Simulation summary

- F on O's site in amorphous In-Ga-Zn oxide (In:Ga:Zn = 1:1:2), at an O site originally bonded to Zn at 1.92 Å, Zn at 1.95 Å, In at 2.11 Å: HISS (remark: a learned potential made the glass; not checked against measurements; one site in one model) Fermi level, counted upwards from the conduction band minimum, at which the ion takes two electrons and parts into a neutral O vacancy and a distant ion (charge +1) -0.17 eV
- chlorine-on-oxygen substitutional defect in InGaZnO$_{4}$ (amorphous, 270 K/ps cooling), oxygen position formerly bound to one gallium (1.82 Å) and two indium atoms (2.14, 2.32 Å): DD-PBE0 (remark: a learned potential made the glass; not checked against measurements; one site in one model; includes a lasting rearrangement of the glass) Fermi level, counted upwards from the conduction band minimum, at which the ion takes two electrons and parts into a neutral O vacancy and a distant ion (charge +1) 0.01 eV
- O-site F dopant in amorphous InGaZnO (In/Ga/Zn = 1/4/1), O site, original bond lengths 1.91 Å (Ga), 1.92 Å (Zn), 2.44 Å (In): HISS (remark: a learned potential made the glass; not checked against measurements; one site in one model) Fermi level, counted upwards from the conduction band minimum, at which the ion takes two electrons and parts into a neutral O vacancy and a distant ion (charge +1) 0.20 eV
- O-site F dopant in amorphous InGaZnO (In/Ga/Zn = 4/1/1), mean value over the sites: HISS (remark: a learned potential made the glass; not checked against measurements; the sites that gave a value needn't be typical; some of the neutral vacancies are shallow in r2SCAN, and may ionise in a larger cell) Fermi level, counted upwards from the conduction band minimum, at which the ion takes two electrons and parts into a neutral O vacancy and a distant ion (charge +1) 0.59 eV
- one F atom replacing one O atom in amorphous Ga-Zn oxide (Ga:Zn atomic ratio 1:1), mean value over the sites: HSE06 (relaxed in HSE06) (remark: a learned potential made the glass; not checked against measurements) Fermi level, counted upwards from the conduction band minimum, at which the ion takes two electrons and parts into a neutral O vacancy and a distant ion (charge +1) 0.03 eV
- one F atom replacing one O atom in amorphous Ga-Zn oxide (Ga:Zn atomic ratio 5:1), O site, originally CN = 3 with r(O–Ga) = 1.80, 1.83 Å and r(O–Zn) = 2.03 Å: r2SCAN meta-GGA (remark: a learned potential made the glass; not checked against measurements; one site in one model) Fermi level, counted upwards from the conduction band minimum, at which the ion takes two electrons and parts into a neutral O vacancy and a distant ion (charge +1) 0.00 eV
- F on O's site in amorphous In-Ga-Zn oxide (In:Ga:Zn = 5:1:6), at an O site originally bonded to Zn at 1.94 Å, Zn at 1.97 Å, Zn at 2.03 Å, In at 2.10 Å: HSE06 (relaxed in HSE06) (remark: a learned potential made the glass; not checked against measurements; one site in one model) Fermi level, counted upwards from the conduction band minimum, at which the ion takes two electrons and parts into a neutral O vacancy and a distant ion (charge +1) 1.02 eV
- one F atom replacing one O atom in amorphous In-Ga oxide (In:Ga atomic ratio 1:5), O site, originally CN = 3 with r(O–Ga) = 1.84, 1.87 Å and r(O–In) = 2.09 Å: DD-PBE0 (remark: a learned potential made the glass; not checked against measurements; one site in one model; includes a lasting rearrangement of the glass) Fermi level, counted upwards from the conduction band minimum, at which the ion takes two electrons and parts into a neutral O vacancy and a distant ion (charge +1) 0.14 eV
- O-site Cl dopant in amorphous InGaZnO (In/Ga/Zn = 3/1/1), oxygen position formerly bound to one gallium (1.83 Å) and two indium atoms (2.07, 2.20 Å): HISS (remark: a learned potential made the glass; not checked against measurements; one site in one model; includes a lasting rearrangement of the glass) Fermi level, counted upwards from the conduction band minimum, at which the ion takes two electrons and parts into a neutral O vacancy and a distant ion (charge +1) 0.53 eV